Simulation summary

Calculations on a neutral As monovacancy (next to 4 Ga) in Ga₅AlAs₂Sb₄ [Cm, #8] (periodic cell with 36 atoms) with vdW-DF2 (remark: doubtful: a label or description may not fit the structure that was computed) yield a calculated gap between filled and empty levels of 0.000 eV.
Calculations on As-site Si in SrCaCu₂As₂ [P3̄m1, #164] (1/8 substitution) with r2SCAN+D3(BJ)-ATM yield a calculated gap between filled and empty levels of 0.000 eV.
Calculations on Se-site Br (site 6 of 8) in a sheet of HfPt₄S₂Se₈ (1/16 substitution) with rev-vdW-DF2 yield a calculated gap between filled and empty levels of 0.000 eV.
Calculations on a neutral Rb vacancy in Rb2SiH5F [I4mm] (36-atom cell) with DD-PBE0 yield a calculated gap between filled and empty levels of 0.000 eV.
With DD-RSH-CAM, we obtain for Bi substituting for Sn in Ruddlesden-Popper Ba2SnO4 [I4/mmm] (1 in 5) a calculated gap between filled and empty levels of 2.175 eV, a net spin moment of the cell of 1 μB and a largest spin moment on one atom of 0.285 μB.
Calculations on Cd-site In (site 4 of 4) in Cd₂ZnS₂Te [P3m1, #156] (x_In = 25%) with rev-vdW-DF2 yield a calculated gap between filled and empty levels of 0.000 eV.
With r2SCAN+rVV10, we obtain for Al-site Fe (next to 3 C) in Al₆C₃N₂ [R3̄m, #166] (1/24 substitution) (remark: doubtful: the moment doesn't fit the electron count, so bands are partly filled on this k-mesh) a calculated gap between filled and empty levels of 0.000 eV.
With BEEF-vdW, we obtain for N-site P (site 2 of 2) in Ti₄AlN₃ MAX phase (x_P = 4.17%) a calculated gap between filled and empty levels of 0.000 eV.
Calculations on As-site Si (site 6 of 6) in In₂Ga₂PAs₃ [Pm, #6] (1/12 substitution) with DFT (LDA) yield a calculated gap between filled and empty levels of 0.000 eV.
Calculations on Se-site Sb in H₂VSeO₅ [P1̄, #2] (1/4 substitution) with HSE06+D3(BJ) yield a calculated gap between filled and empty levels of 1.440 eV, a net spin moment of the cell of 3 μB and a largest spin moment on one atom of 1.064 μB.
Calculations on vanadium-site Zn in MgVO₃ [Cmcm, #63] (x_Zn = 8.33%) with DD-r2SCANH yield a calculated gap between filled and empty levels of 2.820 eV, a net spin moment of the cell of 9 μB and a largest spin moment on one atom of 0.817 μB.
Calculations on Bi-site vanadium in rhombohedral BiAlO₃ (1/8 substitution) with DFT-PBEsol yield a calculated gap between filled and empty levels of 0.000 eV.
With r2SCAN+rVV10, we obtain for ZnIn₅As₅Sb [C2, #5] (pair in the close arrangement) a calculated gap between filled and empty levels of 0.000 eV.
Calculations on a neutral In monovacancy (site 1 of 3) in In₃Ga₄AlAs₈ [Cm, #8] (periodic cell with 32 atoms) with DFT-PBEsol yield a calculated gap between filled and empty levels of 0.000 eV.
Calculations on a neutral Zn monovacancy (site 3 of 7) in CdZn₇O₈ [P3m1, #156] (periodic cell with 48 atoms) with HISS yield a calculated gap between filled and empty levels of 0.000 eV and a largest spin moment on one atom of 0.575 μB.
Calculations on As-site Si in AgSnAsTe₃ [P2₁/m, #11] (x_Si = 25%) with WC yield a calculated gap between filled and empty levels of 0.000 eV.
With DFT-r2SCAN, we obtain for CdHg₂SeTe₂ [Imm2, #44] a calculated gap between filled and empty levels of 0.020 eV.
With DFT-r2SCAN, we obtain for a neutral Sb monovacancy (site 2 of 5) in In₅AlPSb₅ [P1, #1] (periodic cell with 36 atoms) a calculated gap between filled and empty levels of 0.000 eV.
Calculations on B-site Zn in B₂CS [I4̄2d, #122] (1/32 substitution) with DFT-HSE06 (remark: doubtful: a missing or small moment may come from starting with too little spin, or none) yield a calculated gap between filled and empty levels of 0.000 eV.
With DFT-PBEsol, we obtain for As-site Bi in Be₂SnSiAs₄ [I4̄, #82] (x_Bi = 25%) a calculated gap between filled and empty levels of 0.038 eV.
Calculations on a neutral Hg monovacancy (site 2 of 4) in Hg₄ZnSe₂Te₃ [Cm, #8] (periodic cell with 30 atoms) with DFT-HSE06 yield a calculated gap between filled and empty levels of 0.000 eV.
Calculations on Te-site Sb in Hg₃Se₂Te [Pmm2, #25] (1/4 substitution) with DFT-HSE06 yield a calculated gap between filled and empty levels of 0.000 eV.
With DFT-r2SCAN, we obtain for a neutral As interstitial in In₆GaAs₆Sb [P1, #1] (periodic cell with 28 atoms) a calculated gap between filled and empty levels of 0.000 eV.
Calculations on a neutral O monovacancy in Ba₃SnO [Imma, #74] (periodic cell with 30 atoms) with DFT-HSE06 (remark: doubtful: the moment doesn't fit the electron count, so bands are partly filled on this k-mesh) yield a calculated gap between filled and empty levels of 0.000 eV, a net spin moment of the cell of 1.25 μB and a largest spin moment on one atom of 0.027 μB.
With mBEEF, we obtain for Ru-site Ag in TiSi2-type RuAl₂ (1/8 substitution) a calculated gap between filled and empty levels of 0.000 eV.
With SOGGA, we obtain for a neutral Sn vacancy (site 2 of 3) in SnGe [P-6m2] (36-atom cell) (remark: doubtful: the moment doesn't fit the electron count, so bands are partly filled on this k-mesh) a calculated gap between filled and empty levels of 0.000 eV.
Calculations on a neutral C monovacancy in SnGe₂C [P6̄m2, #187] (periodic cell with 32 atoms) with DFT-HSE06 yield a calculated gap between filled and empty levels of 0.000 eV.
With DFT-r2SCAN, we obtain for Te substituting for P (site 2 of 2) in Ga4NP2As [Cm] (1 in 8) a calculated gap between filled and empty levels of 0.000 eV.
Calculations on Ni-site Fe in MgNiO₂ [Pmmm, #47] (1/8 substitution) with GW (G0W0 from r2SCAN) yield a calculated gap between filled and empty levels of 2.330 eV.
Calculations on Mo substituting for V in VInF3 [Pm-3m] (1 in 6) with DFT-HSE06 yield a calculated gap between filled and empty levels of 0.000 eV.
With DFT-r2SCAN, we obtain for neutral Pt on the Mg site in MgHfPt₂Bi₂ [Fdd2, #43] (periodic cell with 24 atoms) a calculated gap between filled and empty levels of 0.000 eV.
With RS-DDH, we obtain for Tl-site Zn in TlTaF₆ [R3̄, #148] (1/4 substitution) a calculated gap between filled and empty levels of 4.197 eV, a net spin moment of the cell of 1 μB and a largest spin moment on one atom of 0.432 μB.